Calculated properties

PET-OMat-S+D3(BJ) (machine-learned potential) predicts that half-Heusler ZnLiN ([111] axis strained uniaxially by +0.5%) has an energy relative to the unstrained cell of 0.127 meV/atom and a uniaxial stress, positive in tension of 0.884 GPa.

SCAN+rVV10 predicts that Ag2MgSiS4 (I-42m) has a hole mass (harmonic mean over directions) of 1.129 m_e.

DD-PBE0 gives AuK5Br4 (C2/m) (with the lattice vectors of K5AuCl4) a calculated smallest direct gap of 5.333 eV.

LDA predicts that Ti2BC (Amm2) has a density of states within about 0.2 eV of the Fermi level of 0.387 states/eV per atom and a mean Fermi velocity of 4.065 10⁵ m/s.

r2SCAN predicts that CuAuCaSi2 (I-4m2) has a density of 6.791 g/cm³, a mean distance to the nearest neighbour of 2.557 Å, a lattice constant a of 4.157 Å, a lattice constant c of 10.10 Å and a mean distance from the Au site to its 4 nearest neighbours of 2.484 Å.

HISS gives MoYLa2O6 (P1) (remark: not the ground state) a net moment of 0.30 μB/atom.

PBEsol gives ordered Hg0.25Zn0.75Se (Amm2) a lowest optical phonon at the zone centre (negative if imaginary) of 22.99 cm⁻¹, a mean lattice thermal conductivity at 300 K of 2.967 W/(m K) and a mean lattice thermal conductivity at 300 K with a single isotope of each element of 3.027 W/(m K).

r2SCAN predicts that ordered Sn0.5Ge0.5 (Cm) has a lowest optical phonon at the zone centre (negative if imaginary) of 31.91 cm⁻¹.